Calculated properties

clean RuAl(110) surface, surface Ru atom (bonded to 6 Al and 4 Ru, and to Cl and Mo of the adsorbate; 0.3 Å above the adsorbate-free surface's top heavy atom) beside reacted MoO2Cl2 (split into Cl2MoO (on Al and Ru) and O (on Al and Ru)), adsorbed at a surface density of 1.00 × 10¹⁴ per cm² by PBEsol ΔSCF on r2SCAN+rVV10 geometries (remark: its lab check passed, but had no case like this; its calibration, in a metal, may not carry over; other products may be lower) -> core-level Ru 3d5/2 binding energy (from the Fermi level, calibrated to one measured line) 279.16 eV
an isolated pair of neutral K and Hf atoms, lowest electronic state found, relative to the separate atoms by scalar-relativistic PBE0 (remark: not checked against measurements) -> interaction energy (0.7 Å apart) 585.1 eV, interaction energy (0.8 Å apart) 356.6 eV, interaction energy (0.9 Å apart) 222.4 eV